Computed values

Ag2PdSn [Pm] (-1.5% biaxial strain in the (100) plane) was studied in WC, where its computed band gap equals 0.00 eV.

I2 P1 Rb5 [No. 123] (at p = 1 GPa) was studied in optB88-vdW, where its computed band gap equals 0.59 eV.

Within WC, Ni3 Sn4 [No. 12] (at p = 6 GPa) is found to have a computed band gap of 0.00 eV. When Ni3 Sn4 (C2/m) at ambient pressure is measured, the band gap is 0 eV (metallic, no gap).

Bi1 S1 Sb1 Te2 [No. 6] (+2.25% equibiaxial strain in (001), other strain components zero) was studied in B3LYP, where its computed band gap equals 0.99 eV.